Simulation summary

Q: What does HSE06 give for orthorhombic perovskite bismuth indate (100) [Pna2$_1$] (8.9 Å film)?
A: The surface formation energy is 0.8 J/m2.

Q: What does r2SCAN+SOC give for a neutral Y vacancy (VY) in LaYRu$_4$ [F$\bar{4}$3m] (24-atom cell)?
A: The density of states within about 0.4 eV of the Fermi energy is 1.207 states/eV per atom.

Q: What does r2SCAN+SOC give for ordered TiIn$_{0.5}$Ga$_{0.5}$ [P4/mmm]?
A: The density of states within about 0.4 eV of the Fermi energy is 0.675 states/eV per atom.

Task: estimate the r2SCAN+SOC result for CaRu$_4$Sn$_6$ (001) [I$\bar{4}$2m] (14.7 Å film).
Answer: work function φ 4.7 eV

Q: What does LDA give for cotunnite-type manganese(II) fluoride (010) [Pnma] (10.5 Å film) (remark: not the ground state)?
A: The ionization energy is 5.6 eV.

Q: What does PBEsol+DMFT give for ScMnGe (10$\bar{1}$0) [P$\bar{6}$2m] (5.6 Å film)?
A: The largest lasting magnetic moment of any d shell in the paramagnetic regime is 3.320 Bohr magnetons and the max. d-shell μ$_{inst}$ is 3.510 Bohr magnetons.

Task: estimate the HSE06 result for SrNi$_2$P$_2$ (100) [I4/mmm] (15.6 Å film).
Answer: density of states within about 0.2 eV of the Fermi energy 0.442 states/eV per atom

Q: What does PET-MAD-S 1.6 (machine-learned potential) give for W$_2$PtPd$_3$ (110) [Pmm2] (4.5 Å film)?
A: The surface formation energy is 2.0 J/m2.

Q: What does r²SCAN give for Pb substituting for Sn in CuSbSnS4 [Imma] (1 in 4)?
A: The substitution energy E$_{sub}$ is 0.4 eV.

Q: What does r2SCAN+D3(BJ)-ATM give for Bi substituting for V in ScVO4 [C2/c] (1 in 4)?
A: The substitution energy E$_{sub}$ is 6.6 eV.

Task: estimate the HSE06 result for scheelite-type RbO$_4$I (001) (6.5 Å film).
Answer: calculated E$_g$ (direct) 4.943 eV

Q: What does HSE06+D3(BJ) give for Cl at the S position (ClS) (site 1 of 4) in TiMo$_3$S$_4$Se$_4$ [P3m1] (1 in 16)?
A: The density of states within about 0.4 eV of the Fermi energy is 0.149 states/eV per atom.

Task: estimate the PBEsol result for Cd$_2$GeSe$_4$ [Fmm2].
Answer: calculated bandgap energy 1.3 eV

Q: What does HSE06 give for Al at the In position (AlIn) in In$_2$GaAsSb$_2$ [I$\bar{4}$m2] (1 in 10)?
A: The calculated largest eigenvalue gap in the neighborhood of the Fermi level is 0.282 eV and the calculated highest occupied to lowest unoccupied eigenvalue gap is 0.282 eV.

Task: estimate the PET-OMat-S (machine-learned potential) result for TbIr2B2 [Fddd].
Answer: atomic volume 15 Å³ per atom

Task: estimate the r²SCAN result for the (11-20) surface of Sn2Si7C [R3m] (7.7 Å film).
Answer: work function φ 4.6 eV

Q: What does r²SCAN give for P at the S position (PS) (5-fold site) in Ba$_6$ZrS$_8$ [Fm$\bar{3}$m] (1 in 16)?
A: The total spin magnetic moment of the cell is 1 Bohr magnetons and the maximum spin magnetic moment on a single atom is 0.521 Bohr magnetons.

Task: estimate the r²SCAN result for Hf$_5$ZrZn$_2$O$_2$ [Amm2].
Answer: atomic volume 16 Å³ per atom

Q: What does vdW-DF2 give for Al substituting for Co (next to 4 Co, 2 Mn, 4 Ni and 2 Pt) in MnCo3PtNi3 [Pmm2] (1 in 12)?
A: The density of states within about 0.4 eV of the Fermi energy is 1.371 states/eV per atom, the spin polarization near the Fermi level is -15.11 %, the total spin magnetic moment of the cell is 32.59 Bohr magnetons and the maximum spin magnetic moment on a single atom is 2.702 Bohr magnetons.

Task: estimate the HISS result for La at the Sr position (LaSr) in SrPd$_2$Al [R$\bar{3}$m] (1 in 8).
Answer: density of states within about 0.4 eV of the Fermi energy 0.376 states/eV per atom

Task: estimate the PBEsol result for Cl at the Se position (ClSe) in ordered ScSe$_{0.5}$S$_{0.5}$ [P6$_3$/mmc] (1 in 8).
Answer: density of states within about 0.4 eV of the Fermi energy 0.410 states/eV per atom

Task: estimate the r2SCAN+D3(BJ) result for ZrNbSn2S8 [Pm].
Answer: density of states within about 0.4 eV of the Fermi energy 0.210 states/eV per atom

Task: estimate the r²SCAN result for CrNi$_4$ (101) [I4/m] (8.7 Å film).
Answer: work function φ 4.7 eV

Task: estimate the r2SCAN+rVV10 result for Re$_3$Cl$_8$F [Cm] (far pair).
Answer: length of lattice vector a 14.59 Å, cell parameter along the b axis 10.06 Å, c-axis length 9.073 Å and d$_{min}$(F–F) 4.766 Å